Cd2HgSTe2 (Imm2), (010) slab, 6.7 Å thick film by r2SCAN meta-GGA → γ_surf 0.28 J m-2
PbSnS2 (Amm2), (010) slab, 6.2 Å thick film by DFT (PBEsol) → VBM depth below vacuum 4.76 eV
corundum-type gallium oxide, (10-11) slab, 6.2 Å thick film by HSE06@PBE → VBM depth below vacuum 9.15 eV
Bi2Sb2S3Te3 (Cm), freestanding sheet, 2 monolayers by PET-OMAD-S+D3(BJ) (machine-learned potential) → cleavage energy E_cl 0.64 J m-2
TiPt2Se6 (P-3m1), As substituting for Se (site 1 of 3), 1 in 24 by DFT (PBE) → density of states within about 0.4 eV of the Fermi energy 0.316 states/eV per atom
YInH6O6 (P-6) by B3LYP (remark: doubtful: it includes the strain energy of another functional's geometry) → YH3O3–InH3O3 mixing energy (P63/m endmembers as reference) 28.46 meV per atom
Sn3PbO4, neutral Sn-site vacancy (site 1 of 2) in a sheet, pure-element reservoirs, 32-atom supercell by MACE-MPA-0 (machine-learned potential) → energy of formation 2.20 eV
CdI2-type MgI2 (P-3m1), sheet, 4 layers by HSE06@PBE → computed minimum direct band gap 4.843 eV